Simulation summary

formula, space group, method, result
Ca₄MgAu₅, P4/mmm, r²SCAN, partial DOS of Ca 3d states at E_F per eV and Ca atom 0.63; partial DOS of Au 5d states at E_F per eV and Au atom 0.048
YPtCuGe2, I-4m2, r²SCAN, Bader partial charge averaged over Y sites 1.75 e; Bader partial charge averaged over Pt sites -1.14 e; Bader partial charge averaged over Cu sites 0.01 e; Bader partial charge averaged over Ge sites -0.31 e
Li₂AgIrF₈, Cmmm, r²SCAN, electron effective mass along the c axis 1.4 m_0; electron effective mass m_e* along the b direction 14 m_0
MnTaNbO₆, P4₂nm, r2SCAN+U shifted to the HSE06 gap, long-wavelength index of refraction 2.31; optical dielectric constant 5.32; n at 589 nm 2.44; long-wavelength Δn 0.018; birefringence value (Δn) at λ = 589 nm 0.020; constringence 11